Relaxed structures from a DFT study of Ni on Si's site at the Frank partial of vacancy type in Si (Fd-3m)

They can include metastable forms and reference structures, such as a clean host or a free molecule. Learned potentials proposed many of the starting structures, and made any amorphous part.

The defect in the dipole's cell (NiSi615, net moment 2 μB), relaxed in r2SCAN:
616
Lattice="21.269 -20.057 -2.2998 19.0102 20.057 1.6686 0 0 15.3992" pbc="T T T"
Si 31.861 -7.047 -0.557
Si 34.04 -6.046 -0.589
Si 34.05 -3.651 -0.614
Si 29.59 -3.131 -0.613
Si 36.287 -2.794 -0.622
Si 23 -13.384 -0.362
Si 23.03 -11.031 -0.366
Si 29.714 -10.591 -0.447
Si 25.258 -10.154 -0.395
Si 25.29 -7.793 -0.395
Si 20.737 -7.295 -0.357
Si 27.479 -6.784 -0.434
Si 20.728 -4.988 -0.351
Si 27.507 -4.405 -0.42
Si 22.927 -4.208 -0.36
Si 18.592 -1.13 -0.363
Si 18.446 -17.286 -0.34
Si 20.717 -16.53 -0.348
Si 20.746 -14.178 -0.342
Si 16.189 -13.328 -0.304
Si 16.203 -10.964 -0.296
Si 18.484 -10.343 -0.33
Si 18.499 -8.023 -0.337
Si 14.022 -6.884 -0.295
Si 14.037 -4.549 -0.33
Si 16.342 -4.168 -0.344
Si 22.748 -1.929 -0.286
Si 11.764 -9.72 -0.197
Si 11.733 -7.331 -0.166
Si 24.854 -1.104 -0.212
Si 7.37 -6.059 -0.089
Si 24.828 1.163 -0.112
Si 7.397 -3.642 -0.045
Si 9.665 -2.889 -0.048
Si 2.823 -0.399 0.043
Si 27.107 1.39 0.045
Si 7.312 0.432 0.131
Si 9.55 -0.349 0.241
Si 30.735 0.364 1.079
Si 32.969 -0.427 1.19
Si 30.734 -3.88 1.319
Si 32.916 -2.864 1.307
Si 13.178 -1.366 1.278
Si 39.712 -0.399 1.302
Si 37.465 0.384 1.278
Si 30.721 -6.312 1.369
Si 15.456 -1.134 1.435
Si 30.62 2.904 1.368
Si 32.89 3.651 1.363
Si 32.924 6.071 1.405
Si 26.371 -13.254 1.536
Si 26.398 -10.876 1.524
Si 28.577 -9.872 1.484
Si 28.614 -7.481 1.478
Si 24.124 -7.132 1.538
Si 26.309 -3.85 1.531
Si 15.43 1.132 1.532
Si 28.555 7.349 1.484
Si 28.526 9.737 1.515
Si 21.866 -17.296 1.574
Si 24.123 -16.494 1.567
Si 17.323 -14.13 1.612
Si 24.144 -14.129 1.559
Si 19.6 -13.426 1.587
Si 19.626 -11.086 1.589
Si 21.88 -10.314 1.564
Si 15.113 -10.099 1.637
Si 21.898 -7.981 1.563
Si 15.11 -7.754 1.625
Si 17.398 -7.242 1.591
Si 17.418 -4.944 1.582
Si 24.121 -4.803 1.555
Si 19.635 -4.223 1.577
Si 12.968 -3.655 1.594
Si 19.604 -1.916 1.571
Si 21.745 -1.141 1.634
Si 17.536 1.959 1.609
Si 26.264 6.907 1.615
Si 24.084 10.974 1.605
Si 24.109 13.332 1.619
Si 12.839 -10.651 1.709
Si 26.063 -1.563 1.718
Si 21.693 1.161 1.686
Si 17.359 4.239 1.681
Si 23.941 4.202 1.668
Si 12.773 4.424 1.739
Si 26.248 4.573 1.65
Si 19.556 5.026 1.675
Si 19.545 7.338 1.685
Si 14.988 7.811 1.714
Si 21.766 8.109 1.685
Si 15.013 10.167 1.712
Si 21.777 10.461 1.704
Si 17.245 11.032 1.694
Si 17.281 13.38 1.681
Si 19.556 14.109 1.685
Si 19.58 16.485 1.685
Si 21.841 17.269 1.662
Si 8.419 -7.003 1.822
Si 10.663 -6.373 1.785
Si 10.665 -3.954 1.834
Si 23.833 1.93 1.791
Si 12.799 6.801 1.754
Si 10.564 10.605 1.767
Si 3.97 -3.589 1.909
Si 6.245 -2.825 1.898
Si 3.997 2.793 1.943
Si 10.693 3.147 1.933
Si 6.231 3.659 1.934
Si 6.241 6.055 1.909
Si 8.418 7.06 1.877
Si 6.194 -0.405 2.028
Si 27.68 0.139 2.027
Si 3.96 0.396 1.978
Si 10.567 0.681 2.223
Si 29.717 -0.665 2.947
Si 12.606 -0.115 3.144
Si 34.086 0.401 3.141
Si 34.05 -3.651 3.235
Si 29.59 -3.132 3.237
Si 36.287 -2.794 3.226
Si 36.322 -0.4 3.19
Si 31.861 -7.047 3.293
Si 34.039 -6.046 3.26
Si 34.034 2.815 3.271
Si 36.306 3.561 3.26
Si 29.622 3.971 3.335
Si 31.87 7.017 3.346
Si 29.713 -10.59 3.403
Si 27.48 -6.785 3.416
Si 27.508 -4.406 3.431
Si 16.452 -1.898 3.381
Si 29.626 6.39 3.384
Si 18.446 -17.286 3.509
Si 20.717 -16.529 3.501
Si 20.746 -14.177 3.507
Si 23 -13.385 3.487
Si 16.189 -13.327 3.545
Si 23.031 -11.031 3.484
Si 18.484 -10.343 3.52
Si 25.258 -10.155 3.455
Si 18.499 -8.024 3.513
Si 25.29 -7.794 3.455
Si 20.737 -7.296 3.493
Si 20.728 -4.988 3.499
Si 14.037 -4.549 3.52
Si 16.342 -4.168 3.506
Si 22.927 -4.209 3.49
Si 18.592 -1.13 3.486
Si 18.541 1.171 3.537
Si 14.222 1.59 3.453
Si 25.176 7.779 3.544
Si 25.169 10.124 3.531
Si 27.447 10.666 3.458
Si 16.203 -10.964 3.553
Si 14.022 -6.884 3.555
Si 22.749 -1.929 3.563
Si 24.855 -1.103 3.638
Si 20.681 1.949 3.601
Si 27.317 3.678 3.576
Si 13.976 3.877 3.639
Si 20.649 4.257 3.594
Si 16.166 4.836 3.615
Si 22.863 4.984 3.589
Si 16.163 7.167 3.632
Si 22.88 7.288 3.579
Si 18.39 8.044 3.607
Si 18.447 10.394 3.607
Si 13.88 10.888 3.645
Ni 20.641 11.005 3.574
Si 20.714 13.239 3.582
Si 13.911 13.264 3.633
Si 16.141 14.128 3.61
Si 22.959 14.086 3.556
Si 16.16 16.49 3.602
Si 18.423 17.275 3.595
Si 11.763 -9.719 3.652
Si 11.733 -7.331 3.685
Si 24.829 1.163 3.736
Si 11.665 7.497 3.691
Si 11.7 9.887 3.686
Si 7.37 -6.058 3.766
Si 7.397 -3.642 3.806
Si 9.665 -2.889 3.8
Si 9.559 6.326 3.801
Si 2.822 -0.398 3.889
Si 0.578 0.381 3.865
Si 27.107 1.389 3.894
Si 7.366 2.871 3.861
Si 9.547 3.893 3.851
Si 7.312 0.432 3.977
Si 9.549 -0.349 4.09
Si 30.735 0.364 4.929
Si 32.97 -0.426 5.04
Si 13.179 -1.366 5.126
Si 39.712 -0.402 5.145
Si 37.465 0.383 5.126
Si 30.721 -6.312 5.219
Si 30.734 -3.88 5.169
Si 32.916 -2.864 5.157
Si 30.62 2.904 5.217
Si 32.89 3.651 5.213
Si 28.577 -9.872 5.334
Si 28.614 -7.481 5.329
Si 15.456 -1.134 5.285
Si 32.924 6.071 5.254
Si 28.555 7.349 5.334
Si 21.865 -17.296 5.422
Si 24.122 -16.494 5.417
Si 24.144 -14.129 5.409
Si 19.6 -13.427 5.437
Si 26.371 -13.255 5.386
Si 19.627 -11.086 5.439
Si 26.398 -10.876 5.374
Si 21.88 -10.315 5.413
Si 21.898 -7.981 5.413
Si 17.398 -7.243 5.441
Si 24.124 -7.132 5.388
Si 17.418 -4.944 5.431
Si 24.121 -4.804 5.405
Si 19.635 -4.223 5.427
Si 26.309 -3.85 5.38
Si 12.968 -3.655 5.443
Si 19.604 -1.916 5.42
Si 15.43 1.132 5.382
Si 28.525 9.737 5.365
Si 21.771 10.462 5.439
Si 17.323 -14.13 5.461
Si 15.113 -10.099 5.487
Si 15.11 -7.754 5.475
Si 21.744 -1.141 5.483
Si 21.693 1.161 5.534
Si 17.536 1.959 5.457
Si 17.359 4.239 5.529
Si 23.941 4.202 5.512
Si 26.248 4.573 5.499
Si 19.556 5.026 5.519
Si 26.264 6.907 5.462
Si 19.546 7.337 5.52
Si 21.767 8.109 5.48
Si 17.243 11.032 5.529
Si 24.082 10.975 5.471
Si 24.108 13.333 5.477
Si 17.281 13.38 5.532
Si 19.555 14.11 5.489
Si 19.58 16.486 5.5
Si 21.841 17.27 5.506
Si 12.839 -10.651 5.559
Si 10.664 -6.373 5.636
Si 26.063 -1.563 5.567
Si 23.833 1.93 5.639
Si 12.773 4.424 5.588
Si 12.798 6.801 5.604
Si 14.988 7.811 5.565
Si 15.012 10.167 5.569
Si 10.564 10.605 5.618
Si 8.421 -7.002 5.674
Si 10.665 -3.953 5.684
Si 6.252 -2.808 5.748
Si 8.418 7.06 5.727
Si 3.982 -3.561 5.76
Si 3.961 0.398 5.826
Si 3.997 2.794 5.791
Si 10.692 3.147 5.782
Si 6.231 3.658 5.783
Si 6.241 6.055 5.758
Si 6.199 -0.394 5.878
Si 27.68 0.139 5.877
Si 10.566 0.681 6.072
Si 29.717 -0.664 6.797
Si 36.323 -0.398 7.04
Si 12.604 -0.118 6.994
Si 34.087 0.402 6.99
Si 31.861 -7.046 7.143
Si 34.039 -6.045 7.111
Si 34.051 -3.65 7.085
Si 29.59 -3.132 7.087
Si 36.287 -2.792 7.076
Si 34.034 2.816 7.121
Si 36.305 3.562 7.109
Si 16.451 -1.898 7.23
Si 29.621 3.971 7.184
Si 29.626 6.39 7.233
Si 31.87 7.017 7.196
Si 23.001 -13.385 7.338
Si 23.03 -11.031 7.334
Si 29.712 -10.591 7.254
Si 25.258 -10.155 7.305
Si 25.29 -7.794 7.305
Si 20.737 -7.296 7.342
Si 27.479 -6.785 7.266
Si 20.728 -4.988 7.348
Si 27.508 -4.405 7.281
Si 22.927 -4.209 7.339
Si 18.592 -1.13 7.335
Si 14.22 1.586 7.302
Si 27.454 10.668 7.309
Si 18.443 -17.282 7.359
Si 20.717 -16.531 7.352
Si 20.746 -14.179 7.358
Si 16.189 -13.328 7.395
Si 16.203 -10.964 7.403
Si 18.484 -10.343 7.369
Si 18.499 -8.024 7.363
Si 14.022 -6.884 7.405
Si 14.037 -4.549 7.37
Si 16.342 -4.168 7.356
Si 22.748 -1.929 7.412
Si 18.54 1.171 7.386
Si 20.681 1.948 7.448
Si 27.317 3.678 7.425
Si 20.648 4.256 7.44
Si 22.86 4.991 7.427
Si 22.876 7.298 7.409
Si 25.174 7.776 7.392
Si 25.181 10.118 7.384
Si 18.404 10.334 7.45
Si 20.663 11.094 7.427
Si 20.686 13.429 7.439
Si 22.964 14.134 7.406
Si 18.426 17.269 7.433
Si 11.766 -9.719 7.502
Si 11.734 -7.331 7.535
Si 24.855 -1.104 7.487
Si 13.973 3.872 7.489
Si 16.161 4.825 7.465
Si 16.158 7.152 7.481
Si 11.664 7.497 7.542
Si 18.384 8.003 7.456
Si 11.697 9.887 7.538
Si 13.876 10.888 7.499
Si 13.909 13.264 7.483
Si 16.138 14.132 7.459
Si 16.161 16.493 7.45
Si 7.364 -6.058 7.614
Si 24.828 1.162 7.584
Si 7.396 -3.639 7.655
Si 9.665 -2.889 7.651
Si 2.824 -0.387 7.741
Si 0.576 0.381 7.713
Si 27.107 1.389 7.744
Si 7.367 2.875 7.712
Si 9.548 3.895 7.7
Si 9.559 6.327 7.651
Si 7.314 0.438 7.829
Si 9.549 -0.349 7.941
Si 30.735 0.364 8.779
Si 32.971 -0.426 8.89
Si 30.735 -3.88 9.019
Si 32.917 -2.863 9.007
Si 13.177 -1.368 8.976
Si 39.707 -0.385 9.002
Si 37.461 0.391 8.978
Si 30.721 -6.312 9.069
Si 15.455 -1.136 9.135
Si 30.62 2.904 9.068
Si 32.89 3.651 9.063
Si 32.924 6.071 9.104
Si 26.371 -13.255 9.237
Si 26.397 -10.876 9.225
Si 28.575 -9.872 9.184
Si 28.614 -7.481 9.179
Si 24.124 -7.131 9.238
Si 26.308 -3.848 9.231
Si 15.428 1.13 9.232
Si 28.554 7.349 9.183
Si 28.528 9.736 9.216
Si 21.865 -17.296 9.276
Si 24.122 -16.494 9.268
Si 17.323 -14.13 9.313
Si 24.144 -14.129 9.26
Si 19.6 -13.426 9.287
Si 19.627 -11.086 9.289
Si 21.88 -10.314 9.263
Si 15.114 -10.099 9.336
Si 21.898 -7.981 9.263
Si 15.11 -7.754 9.324
Si 17.399 -7.242 9.291
Si 17.418 -4.944 9.281
Si 24.121 -4.803 9.254
Si 19.635 -4.222 9.276
Si 12.968 -3.656 9.293
Si 19.603 -1.916 9.269
Si 21.744 -1.141 9.332
Si 17.535 1.954 9.307
Si 26.246 4.572 9.348
Si 26.263 6.905 9.312
Si 24.085 10.978 9.314
Si 24.099 13.339 9.323
Si 12.842 -10.651 9.408
Si 26.061 -1.561 9.418
Si 21.692 1.16 9.383
Si 17.356 4.233 9.38
Si 23.938 4.206 9.356
Si 12.773 4.425 9.439
Si 19.556 5.012 9.371
Si 19.546 7.318 9.375
Si 14.99 7.81 9.414
Si 21.785 8.045 9.356
Si 15.023 10.169 9.414
Si 21.803 10.36 9.352
Si 17.253 11.041 9.383
Si 17.283 13.393 9.381
Si 19.538 14.184 9.364
Si 19.568 16.531 9.368
Si 21.842 17.286 9.359
Si 8.419 -7.002 9.522
Si 10.662 -6.373 9.484
Si 10.665 -3.954 9.534
Si 23.831 1.933 9.484
Si 12.801 6.803 9.454
Si 10.562 10.605 9.469
Si 3.982 -3.557 9.609
Si 6.252 -2.806 9.598
Si 3.997 2.798 9.643
Si 10.692 3.148 9.632
Si 6.232 3.661 9.634
Si 6.241 6.056 9.609
Si 8.418 7.06 9.577
Si 6.199 -0.392 9.728
Si 27.678 0.141 9.727
Si 3.962 0.404 9.678
Si 10.567 0.681 9.922
Si 29.716 -0.664 10.647
Si 12.604 -0.118 10.844
Si 34.087 0.402 10.841
Si 34.051 -3.65 10.936
Si 29.59 -3.131 10.937
Si 36.288 -2.792 10.927
Si 36.323 -0.398 10.891
Si 31.861 -7.046 10.993
Si 34.039 -6.045 10.961
Si 34.034 2.816 10.971
Si 36.305 3.562 10.961
Si 29.62 3.971 11.034
Si 31.87 7.017 11.046
Si 29.713 -10.591 11.102
Si 27.479 -6.785 11.116
Si 27.508 -4.405 11.131
Si 16.451 -1.899 11.08
Si 29.624 6.39 11.083
Si 18.446 -17.287 11.209
Si 20.717 -16.529 11.203
Si 20.746 -14.177 11.208
Si 23 -13.385 11.188
Si 16.189 -13.327 11.245
Si 23.03 -11.031 11.184
Si 18.484 -10.343 11.219
Si 25.257 -10.154 11.155
Si 18.499 -8.023 11.213
Si 25.29 -7.793 11.155
Si 20.737 -7.295 11.192
Si 20.728 -4.987 11.198
Si 14.037 -4.549 11.22
Si 16.342 -4.169 11.205
Si 22.927 -4.207 11.189
Si 18.591 -1.132 11.185
Si 18.54 1.168 11.237
Si 14.22 1.585 11.152
Si 25.176 7.773 11.244
Si 25.177 10.116 11.231
Si 27.451 10.667 11.158
Si 16.203 -10.964 11.254
Si 14.022 -6.884 11.254
Si 22.747 -1.927 11.262
Si 24.852 -1.097 11.337
Si 20.68 1.942 11.3
Si 27.315 3.679 11.275
Si 13.973 3.871 11.339
Si 20.648 4.248 11.293
Si 16.161 4.824 11.315
Si 22.866 4.967 11.289
Si 16.158 7.151 11.331
Si 22.887 7.264 11.279
Si 18.385 7.998 11.306
Si 18.403 10.33 11.306
Si 13.882 10.888 11.345
Si 20.657 11.099 11.278
Si 13.91 13.265 11.333
Si 20.686 13.435 11.281
Si 16.138 14.134 11.309
Si 22.964 14.137 11.256
Si 16.16 16.497 11.302
Si 18.417 17.296 11.295
Si 11.767 -9.72 11.351
Si 11.734 -7.331 11.383
Si 24.825 1.172 11.436
Si 11.665 7.497 11.391
Si 11.702 9.887 11.386
Si 7.364 -6.058 11.463
Si 7.396 -3.639 11.505
Si 9.665 -2.889 11.501
Si 9.559 6.327 11.501
Si 2.824 -0.388 11.591
Si 0.576 0.381 11.57
Si 27.105 1.391 11.594
Si 7.367 2.875 11.562
Si 9.547 3.895 11.551
Si 7.314 0.438 11.679
Si 9.55 -0.349 11.79
Si 30.735 0.364 12.629
Si 32.969 -0.426 12.74
Si 13.178 -1.367 12.827
Si 37.466 0.383 12.829
Si 30.721 -6.312 12.919
Si 30.734 -3.88 12.868
Si 32.916 -2.863 12.857
Si 39.712 -0.402 12.859
Si 30.62 2.904 12.917
Si 32.89 3.651 12.913
Si 28.577 -9.872 13.033
Si 28.614 -7.481 13.028
Si 15.455 -1.136 12.985
Si 32.924 6.071 12.954
Si 28.554 7.349 13.034
Si 21.866 -17.297 13.125
Si 24.123 -16.494 13.118
Si 24.144 -14.129 13.11
Si 19.6 -13.426 13.137
Si 26.371 -13.254 13.086
Si 19.626 -11.086 13.139
Si 26.398 -10.876 13.074
Si 21.879 -10.314 13.113
Si 21.898 -7.98 13.113
Si 17.398 -7.242 13.141
Si 24.124 -7.131 13.088
Si 17.418 -4.944 13.131
Si 24.121 -4.803 13.104
Si 19.635 -4.222 13.127
Si 26.308 -3.848 13.079
Si 12.968 -3.656 13.143
Si 19.604 -1.916 13.12
Si 15.428 1.13 13.082
Si 28.53 9.736 13.063
Si 17.323 -14.13 13.162
Si 15.113 -10.099 13.187
Si 15.11 -7.754 13.174
Si 21.744 -1.141 13.184
Si 21.692 1.16 13.236
Si 17.535 1.954 13.158
Si 17.356 4.233 13.23
Si 23.938 4.207 13.223
Si 26.246 4.572 13.201
Si 19.556 5.012 13.222
Si 26.264 6.905 13.165
Si 19.545 7.318 13.228
Si 21.784 8.045 13.208
Si 21.804 10.36 13.194
Si 17.254 11.041 13.238
Si 24.086 10.978 13.163
Si 24.1 13.339 13.172
Si 17.283 13.392 13.232
Si 19.538 14.183 13.209
Si 19.569 16.531 13.216
Si 21.842 17.286 13.209
Si 12.84 -10.651 13.259
Si 10.664 -6.373 13.333
Si 26.061 -1.56 13.266
Si 23.831 1.934 13.345
Si 12.773 4.425 13.289
Si 12.801 6.803 13.303
Si 14.991 7.81 13.264
Si 15.023 10.169 13.265
Si 10.563 10.605 13.315
Si 8.422 -7.002 13.369
Si 10.665 -3.953 13.384
Si 6.252 -2.808 13.447
Si 8.418 7.06 13.427
Si 3.982 -3.561 13.457
Si 3.961 0.398 13.53
Si 3.997 2.794 13.494
Si 10.692 3.148 13.482
Si 6.231 3.658 13.485
Si 6.241 6.055 13.459
Si 6.199 -0.394 13.577
Si 27.679 0.14 13.576
Si 10.566 0.681 13.773
Si 29.716 -0.664 14.496
Si 36.322 -0.4 14.741
Si 12.605 -0.118 14.694
Si 34.086 0.401 14.691
Si 34.034 2.816 14.82
Si 36.306 3.561 14.809
Si 16.451 -1.898 14.931
Si 29.621 3.971 14.884
Si 29.626 6.39 14.933
Si 31.87 7.017 14.896
Si 14.22 1.586 15.002
Si 27.456 10.667 15.005
Si 18.541 1.171 15.088
Si 27.317 3.678 15.126
Si 20.647 4.256 15.147
Si 22.876 7.298 15.147
Si 25.174 7.776 15.096
Si 25.184 10.118 15.076
Si 20.664 11.093 15.13
Si 20.686 13.428 15.124
Si 22.964 14.133 15.107
Si 20.681 1.948 15.152
Si 13.973 3.872 15.189
Si 16.161 4.825 15.165
Si 22.859 4.991 15.151
Si 16.158 7.152 15.181
Si 11.665 7.497 15.24
Si 18.384 8.003 15.157
Si 11.698 9.887 15.234
Si 18.405 10.334 15.162
Si 13.877 10.889 15.191
Si 13.91 13.264 15.183
Si 16.139 14.132 15.16
Si 16.161 16.493 15.153
Si 18.426 17.268 15.157
Si 0.579 0.381 15.419
Si 7.366 2.871 15.413
Si 9.547 3.893 15.401
Si 9.559 6.326 15.35
